First-principles data

With hybrid DFT (HSE06), we obtain for CsCaAs in No. 129 a calculated energy band gap of 2.29 eV.
Calculations on Cu3MgScSe4 in P-43m with DFT (r2SCAN) yield a r2SCAN high-frequency relative permittivity of 6.70.
Calculations on Li3Mg2SbTe2 in No. 186 with DFT (r2SCAN) yield a calculated energy band gap of 2.29 eV.
With r²SCAN+rVV10, we obtain for a (0001)-oriented surface of WN2 (tungsten dinitride) in No. 187 an ionization energy (IE) calculated with a semilocal XC functional of 6.66 eV and a semi-local DFT electron affinity (EA) of 5.41 eV.
With DFT (r2SCAN), we obtain for NaLaSiSe4 in No. 40 a density ρ of 4.53 g/cm3, an energy above the convex hull of competing phases of -11 meV per atom and an E_coh per atom of 4.24 eV atom⁻¹.
As measured, Y2WO6 (P2/c) has a formation enthalpy of -2929 kJ/mol. Calculations on Y2WO6 (yttrium oxytungstate) in No. 113 with DFT (r2SCAN) yield a formation enthalpy of -3.29 eV atom⁻¹.
With DFT (r2SCAN), we obtain for Na3VO4 (sodium orthovanadate) in No. 31 a calculated direct band gap of 4.55 eV.
Calculations on the (210) surface of PaPt in Pm-3m with DFT-PBE (remark: perhaps lowered by a distortion) yield an E_surf of 1.23 J/m².
With DFT (r2SCAN), we obtain for Zr2PbC MAX phase a mean atomic volume of 18.7 Å³ per atom.
With our DFT code (PBE), we obtain for the B-doped Ni Σ5(310) grain boundary a GB energy of 0.122 J/m², a grain-boundary segregation energy E_seg of -1.41 eV per solute, an embrittling energy of -0.682 eV per solute and a segregation energy E_seg of the most weakly bound solute atom of -1.41 eV.
With an independent-particle absorption spectrum with spin-orbit coupling (PBE, with HSE06's shift), we obtain for LiCu2I3 in No. 44 (gap: HSE06, wavelength: 589, thickness: 500) a calculated optical absorption edge minus bandgap (with SOC) of 0.05 eV, a difference in optical absorption threshold between polarizations including spin-orbit interaction of 0.05 eV, an optical absorption coefficient at 589 nm including spin-orbit coupling of 0.00 per μm, a maximum theoretical photovoltaic efficiency of a 500 nm thick absorber layer including spin-orbit coupling of 2.5 %, a real part of the complex refractive index at 589 nm including spin-orbit effects of 2.24 and a birefringence at 589 nm with SOC of 0.032.
With HSE (33% exact exchange) defect energies in mass action, we obtain for GaP doped to 10^17.6 cm⁻³ with zinc, grown at 1000 °C in 10^−2 bar of hydrogen with the anion chemical potential a fraction 0.4 of the way from the anion-poor to the anion-rich limit, and subsequently annealed at 500 °C (remark: an upper limit) a log10 of the compensating charge density in cm⁻³ of 12.
With DFT (r2SCAN), we obtain for the H interstitial in ZrGe2 (zirconium digermanide) in No. 63 a binding energy E_b of one inserted H atom of -1.05 eV, a V(host + one H atom) − V(host) of 4.8 Å³ and a change in the cell's net magnetic moment due to a single hydrogen interstitial of 0.00 μ_B.
Calculations on Na2PbHg3Cl12 in No. 12 with HSE06+D3 yield a mean atomic volume of 26.6 Å³ per atom.
Calculations on a (310)-oriented surface of Sc3AlN in No. 221 with DFT (r2SCAN) yield an E_surf of 1.85 J/m².
With DFT-PBEsol, we obtain for CaRu3B2 in No. 191 a density ρ of 7.83 g/cm3 and a density of states at the Fermi level of 1.00 per eV per atom.
With r²SCAN+rVV10, we obtain for a neutral Se vacancy in chalcopyrite CuGaSe2 in I-42d (Se-rich) an E_form of 2.96 eV.
With VASP (r²SCAN), we obtain for GaP (dopant: Mg, doping level: 2×10¹³/cm³, strain: +0.6%) (remark: the next with an even envelope) an energy splitting to the next level of 33.3 meV.
Calculations on HfTe3 (hafnium tritelluride) in No. 11 with rev-vdW-DF2 yield a mean atomic volume of 28.8 Å³ per atom.
With DFT (r2SCAN), we obtain for Sm2NiBi4 in No. 115 a formation enthalpy of -0.66 eV atom⁻¹.
With hybrid DFT (HSE06), we obtain for Tl2TiO3 in No. 63 a calculated energy band gap of 1.54 eV.
Calculations on the Si(111) surface functionalized with an equimolar H/OH/SH monolayer at a strain of +2.8% with DFT-PBEsol yield a grafting energy of -0.331 eV per site.
Calculations on BiGa2Al(BO3)4 in No. 5 with DFT (r2SCAN) yield a hydrogenic donor binding energy of 148.16 meV, an a_B* of a hydrogen-like donor of 4.1 Å and a total (electronic + ionic) dielectric constant ε_0 for screening of a point charge of 12.9.
With r²SCAN-D4, we obtain for the MOF Zn(pyz)2SiF6 an E_b(CO2) of 51.1 kJ/mol, an E_b(C2H2) of 53.5 kJ/mol and a Xe binding energy of 31.3 kJ/mol.